* rhodium (Rh) [Fm-3m], randomly placed In atoms on Rh sites, 2.9 for every 100 atomic sites of the perfect crystal: LDA on PBEsol geometries density of states at the Fermi level 1.2 states/(eV atom)
* gas-phase dissociation Cu(acac)(py) → Cu(acac) + pyridine, acac: acetylacetonato, py: pyridine: ωB97M-V//ωB97X-D3(BJ) (remark: not checked against measurements) bond dissociation energy at 0 K 1.30 eV
* zinc oxide (ZnO), (In_Zn–v_Zn) defect complex, spin state with total moment 2 μB for defect charge +1 and 1 μB for defect charge 0: DFT (r2SCAN) (remark: one charge would lose its carrier to a band; depends on the cell's size; such barriers missed their lab check, and real ones can be far lower) Marcus capture barrier (electron capture at charge +1) 1.45 eV, classical capture barrier from the configuration-coordinate curves (hole capture at charge 0) 0.14 eV, Marcus capture barrier (hole capture at charge 0) 0.14 eV
* monoclinic HfO2 [P21/c], Nb on Hf's site next to Si on Hf's site, net spin 1 μB at charge 0 and 2 μB at charge -1, in a metastable form at charge -1: DFT (r2SCAN) mass-weighted displacement ΔQ between the charge states (0/-1) 1.50 amu^½ Å, largest displacement of an atom between the charge states (0/-1) 0.13 Å
* amorphous In-Ga oxide (In:Ga = 1:2), Ga atom (bonded to 4 O; 3.34 Å from the defect) at an O vacancy holding one H (charge +1; as H on metal; the missing O was bonded to 2 Ga; nearest metals Ga at 1.8 Å, Ga at 2.0 Å, Ga at 2.7 Å, In at 3.3 Å and In at 3.6 Å): LAK on r2SCAN geometries (remark: such values missed their lab check; a learned potential made the glass) quadrupole coupling C_Q of ⁷¹Ga -14.9 MHz
* InGaZnO4 [P2/m], Li on Zn's site next to interstitial F, Ga and Zn ordered in rows, charge +1, spin 3/2, about C1 symmetry, nucleus: O with 2 Ga at 1.83 to 2.05 Å and 1 Zn at 2.21 Å, with the most spin: DD-PBE0 on HSE06 geometries isotropic ¹⁷O hyperfine coupling a -15.8 MHz, axial ¹⁷O hyperfine coupling b (A∥ = a + 2b) -34.2 MHz, quadrupole coupling eQVzz/h of ¹⁷O -10.0 MHz, net spin on the atom (in its Voronoi cell) 0.647 electrons
* rutile TiO2 with 1 La for Ti and 1 Cl for O in 16 formula units, lowest arrangement found, stress-free, space group P1, the ideal rutile cell's axes a ≤ b: DFT (LDA) (remark: not checked against measurements; the rutile cell can't hold a distortion that may lower it; functionals disagree on whether it's polar; the cell is polar, so this may be a frozen ferroelectric's response; undoped rutile TiO2 comes out much too soft; includes local shifts around the defects) ionic polarization from formal charges 24.9 μC/cm²
* gaseous Ir(iPr-amd), name: (N,N'-diisopropylacetamidinato)iridium: binary-encounter-Bethe (BEB) theory on G0W0 levels//ωB97X-D3(BJ) (remark: not checked against measurements) total electron-impact ionization cross section at 8 eV 1.81 Å², total electron-impact ionization cross section at 10 eV 4.05 Å², total electron-impact ionization cross section at 12 eV 6.19 Å², total electron-impact ionization cross section at 15 eV 10.5 Å², total electron-impact ionization cross section at 20 eV 18.6 Å², total electron-impact ionization cross section at 30 eV 29.5 Å²
* Si [Fd-3m], interstitial W at the Frank partial of vacancy type, Burgers vector 1/3⟨111⟩, line along ⟨110⟩, fault plane (111), core structure: 5/7 ring, with every atom fourfold, one defect per 15.4 Å of line: dielectric-dependent r2SCAN hybrid on r2SCAN geometries (remark: the same calculation in r2SCAN missed its lab check) binding energy to the dislocation (positive if they attract, charge 0) 1.58 eV
* third intermediate in the aqueous cleavage of the Si-Si bond of Si(SiH3)F2-SiH3 (a cluster model of silicon) by F⁻, 6 further explicit waters, etchant at 1 mol/L, associative path; at this point: with the bond broken and a new group on the center: ωB97M-V/SMD//B3LYP-D4 intrinsic atomic orbital charge on the central Si 1.65 e, intrinsic atomic orbital charge on the leaving Si -0.26 e, Si-O Wiberg bond order (new bond) 0.68
* reaction Al(hfac)Cl* → Al(hfac)* + Cl* on Al/Cu-terminated θ-CuAl2(101), hfac: hexafluoroacetylacetonate: RPBE//rev-vdW-DF2 (remark: this method puts whole depositions too far uphill) reaction energy (each species adsorbed separately) 0.29 eV
* β-Si3N4(0001) terminated with 6.0 NH2 and 6.0 NH groups per nm², reaction N-AlEt2* + NH3 + NH3 → N-AlEt(NH2)* + C2H6 + NH3 (co-reactant's ligand exchange; following N-H* + AlEt3 → N-AlEt2* + C2H6; the grafted Al is bonded to one N and two NH2 of the surface), slab area 1.50 nm² per cell: transition-state theory on HSE06-D3(BJ)//r2SCAN+rVV10 with a ωB97M-V cluster correction (remark: r2SCAN+rVV10 missed its lab check on barriers; other bonds change too) log10 of the rate constant of crossing the barrier in s⁻¹ (from the adsorbed state, 100 °C) -6.2, log10 of the rate constant of crossing the barrier in s⁻¹ (from the adsorbed state, 200 °C) -2.3, log10 of the rate constant of crossing the barrier in s⁻¹ (from the adsorbed state, 300 °C) 0.2, log10 of the rate constant of crossing the barrier in s⁻¹ (from the adsorbed state, 400 °C) 2.0
* 4H-silicon carbide [P63mc], (As_Si–Ti_Si) defect complex, 4H polytype, charge 0, spin 1/2, on the hexagonal site of Si and the quasi-cubic site of Si, about Cs symmetry, nucleus: Ti with 4 C at 2.01 to 2.13 Å, part of the defect and with the most spin: hybrid DFT (HSE06) (remark: transition-metal guests' couplings missed their lab check; much of the isotropic part may be the PAW potential's error; the orbital term is left out, and may be large) principal ⁴⁷Ti hyperfine value (smallest in size) 8.91 MHz, principal ⁴⁷Ti hyperfine value (middle in size) 24.6 MHz, principal ⁴⁷Ti hyperfine value (largest in size) 54.4 MHz, core-polarization part of the isotropic ⁴⁷Ti hyperfine coupling 47.0 MHz
* a-InGaZnO (In:Ga:Zn = 2:1:1), Zn atom (bonded to 4 O; 3.56 Å from the defect) at an O vacancy holding one H (charge +1; as H on metal; the missing O was bonded to 1 In and 2 Ga; nearest metals Ga at 1.7 Å, Ga at 2.2 Å, In at 2.3 Å, In at 3.0 Å and Zn at 3.4 Å): DFT (r2SCAN) (remark: not checked against measurements; a learned potential made the glass; without the cell's charged background, about 0.2 eV higher per unit of positive charge; with the core hole its sign may differ) initial-state Zn 1s binding-energy shift (relative to its element's mean in the defect-free film) -0.23 eV, initial-state Zn 1s binding-energy shift (relative to the same atom without the defect) 0.02 eV
* zircon-type hafnium silicate, (F_O–v_Hf) defect complex, charge 0, spin 1/2, about C1 symmetry, nucleus: Hf with 8 O at 2.11 to 2.27 Å, 4.59 Å from the atom with the most spin: PBEsol on HSE06 geometries (remark: this charge is never the stable one) net spin on the atom (in its Voronoi cell) -0.001 electrons
* bare Ru(0001) surface, band of the C-H stretch of CH3 bonded to N (the 2nd highest in wavenumber of 3 such; one mode per cell) at the reacting site after the step SiMe3* → SiMe2* + Me* (earlier: SiMe3(NMe2) dissociates at its bond to NMe2), supercell cross-section 1.0 nm²: r2SCAN+rVV10 (remark: such values missed their lab check in r2SCAN+rVV10; the product may have lower forms) harmonic wavenumber 2859 cm-1, anharmonic wavenumber (Morse estimate) 2722 cm-1, harmonic wavenumber with D in place of H 2068 cm-1
* bare Al(111), Mo atom (in C6MoO5; bonded to 6 C) of reacted Mo(CO)6 (split into C6MoO5 (on Al) and O (on Al)), coverage 0.91 per nm²: r2SCAN ΔSCF on r2SCAN+rVV10 geometries (remark: not checked against measurements; other products may be lower; less sure for a transition metal in a compound) core-level Mo 3d5/2 binding-energy shift (relative to Mo bonded to 6 C in gaseous hexacarbonylmolybdenum, after adding the adsorbate-free surface's work function) -2.80 eV, initial-state part of the Mo 3d5/2 shift (relative to Mo bonded to 6 C in gaseous hexacarbonylmolybdenum, after adding the adsorbate-free surface's work function) -0.84 eV, final-state (screening) part of the Mo 3d5/2 shift (relative to Mo bonded to 6 C in gaseous hexacarbonylmolybdenum, after adding the adsorbate-free surface's work function) -1.96 eV
* bare Mo(110), band of the bend of CH bonded to two C and two Mo (mixed with the bend of CH bonded to two C and Mo; C-C stretch of CH bonded to two C and Mo; the 3rd highest in wavenumber of 5 such; one mode per cell) at the reacting site after the step C5H5* → C5H4* + H* (earlier: Cp is adsorbed alone), 1.1 nm² cell: r2SCAN+rVV10 (remark: the product may have lower forms) share of the named motion in the band 34 %
* cubic boron arsenide [F-43m], Mn_B, lowest formation energy configuration for each q: hybrid DFT (HSE06) (remark: not checked against measurements) relaxation volume (charge +1, Fermi level at the valence band top) 16.5 Å³, relaxation volume (charge +1, Fermi level at the conduction band bottom) 15.5 Å³, slope of the formation energy with tensile biaxial strain in the (001) plane (charge +1, Fermi level at the valence band top, minimum over orientations) -274 meV/%, slope of the formation energy with tensile biaxial strain in the (001) plane (charge +1, Fermi level at the valence band top, maximum over orientations) -206 meV/%, slope of the formation energy with tensile strain under uniaxial stress along [110] (charge +1, Fermi level at the valence band top, minimum over orientations) -188 meV/%, slope of the formation energy with tensile strain under uniaxial stress along [110] (charge +1, Fermi level at the valence band top, maximum over orientations) -81 meV/%
* bare amorphous Al2O3, reaction AlCl3* + NH3(g) → AlCl3(NH3)* at a top Al atom (originally bonded to 3 O), 1.11 nm² cell: r2SCAN+rVV10 (remark: not checked against measurements; a state may be metastable; one patch of a glass that a learned potential made) reaction energy of the ligand's uptake -0.96 eV
* nickel disilicide (NiSi2) [Fm-3m], yttrium diffusing by the vacancy mechanism, substituting for Ni, as a complex with a vacant Ni site: RPBE on r2SCAN geometries (remark: the same calculation in r2SCAN missed its lab check) activation energy of diffusion at a fixed vacancy concentration 0.55 eV
* SiH2Cl2 adsorbate on Si-terminated TaSi2(10-12) bearing 15.7 F atoms nm⁻², cell cross-section 1.53 nm^2: rev-vdW-DF2 (remark: the surface itself rearranges; the layer rearranges into a lower form than its reference; it may split as it lands; the search may have missed a lower arrangement of the layer; may include a further rebuilding of the surface) longest Cl-Si bond length within the adsorbate 2.06 Å, longest Si-H bond length within the adsorbate 1.49 Å
* α-cristobalite SiO2(101) slab with single (Q3) silanols at a coverage of 4.9 nm⁻², C atom (in C6H18BiClSbSi2; bonded to 3 H and Si; one of 6 alike) of the adsorbed product of the step O-BiCl2* + Sb(SiMe3)3 → O-BiCl(Sb(SiMe3)2)* + SiMe3Cl (earlier: BiCl3 binds at O-H and loses Cl as HCl), coverage 0.61 × 10¹⁴ cm⁻²: PBEsol ΔSCF on r2SCAN+rVV10 geometries (remark: its lab check passed, but had no case like this; the product may have lower forms; less sure, as electrons probably drifted into a level that the hole pulls down) core-level C 1s binding energy (from the vacuum level of the adsorbate-free surface, calibrated to one measured line) 289.48 eV
* reaction Ti(N(CH3)2)3(Cp)* → Ti(CH3NCH2)(N(CH3)2)2(Cp)* + H* on Si-terminated C54-TiSi2(111) precovered with 4.4 I per nm², cell cross-section 1.82 nm^2: RPBE//rev-vdW-DF2 (remark: it binds differently on the clean surface) energy of the transition state less that on the clean surface, both relative to the gas 0.22 eV
* tetragonal germanium dioxide, Pd_Ge, charge -1, spin 1/2, about C2h symmetry, nucleus: O with 2 Ge at 1.84 to 1.87 Å and 1 Pd at 1.97 Å, 1.97 Å from the atom with the most spin, mean of 2 alike: hybrid DFT (HSE06) net p spin on the atom (in its PAW sphere) 0.007 electrons
* adsorbed layer of atomic fluorine on the Si-terminated PtSi(011) surface, lattice parameters b < a < c, 10.1 F atoms per nm²: r2SCAN+rVV10 on rescaled rev-vdW-DF2 geometries (remark: the same calculation in rev-vdW-DF2 missed its lab check on pure metals; the layer reconstructs the surface, and other reconstructions may be lower; metastable, as a structure with a displaced host atom lies lower) mean adsorption energy per F atom (F taken from gaseous HF minus ½ H2, negative if exothermic) -1.42 eV
* gaseous MoOCl(OH), name: chloro(hydroxo)oxomolybdenum: binary-encounter-Bethe (BEB) theory on G0W0 levels//ωB97X-D3(BJ) (remark: not checked against measurements) electron-impact ionization rate coefficient (Maxwellian electrons, kT = 2 eV) 2.8e-16 m³/s, electron-impact ionization rate coefficient (Maxwellian electrons, kT = 3 eV) 2.3e-15 m³/s, electron-impact ionization rate coefficient (Maxwellian electrons, kT = 5 eV) 1.5e-14 m³/s, electron-impact ionization rate coefficient (Maxwellian electrons, kT = 10 eV) 8.1e-14 m³/s
* atomic O on the Pt(111) surface, the most weakly bound atom of an adsorbed layer of 14.8 O atoms/nm² (7 per cell), with the others left on the surface, most stable site: rev-vdW-DF2 (remark: metastable, as a structure with a displaced host atom lies over 1 eV lower) height of O above the clean surface's top atoms 1.20 Å, distance from O to the nearest Pt 2.04 Å, distance from O to the nearest other O of the layer 2.79 Å, Bader charge of O -0.60 e
* rhodium aluminide (RhAl) [Pm-3m], yttrium diffusing by the vacancy mechanism, substituting for Rh, as a complex with a vacant Rh site: PBEsol on r2SCAN geometries (remark: the same calculation in r2SCAN missed its lab check; may not be converged with the cell's size; an upper bound) activation energy of diffusion at a fixed vacancy concentration 3.34 eV
* intermediate in the aqueous cleavage of the Ga-O bond of Ga(OH)2(H2O)-OIn(OH)2(H2O) (a cluster model of an oxide of In, Ga, Zn or Sn, such as IGZO or ITO) by F⁻, 3 further explicit waters, etchant at 1 mol/L, a path on which the metal first binds the new group; at this point: with the bond whole and a new group other than water on the metal: ωB97M-V/SMD//B3LYP-D4 Ga-O Wiberg bond order (bond to the leaving group) 0.40
* bare hexagonal La2O3(0001), O atom (bonded to H and C, and to La of the surface; donating an H bond to O) of intact adsorbed iPrOH, coverage 0.83 per nm²: r2SCAN on r2SCAN+rVV10 geometries Bader charge of O (ground state) -1.25 e
* m-zirconia, (Cl_O–Nb_Zr) defect complex, charge 0, spin 1, on the O site with 3 Zr at a mean 2.09 Å, about C1 symmetry, nucleus: Nb with 6 O at 2.11 to 2.24 Å and 1 Cl at 2.36 Å, part of the defect and with the most spin: hybrid DFT (HSE06) (remark: transition-metal guests' couplings missed their lab check; much of the isotropic part may be the PAW potential's error; the PAW potential put a test molecule's isotropic part far off; the orbital term is left out, and may be large) principal ⁹³Nb hyperfine value (smallest in size) -186 MHz, principal ⁹³Nb hyperfine value (middle in size) -255 MHz, principal ⁹³Nb hyperfine value (largest in size) -267 MHz, core-polarization part of the isotropic ⁹³Nb hyperfine coupling -41.5 MHz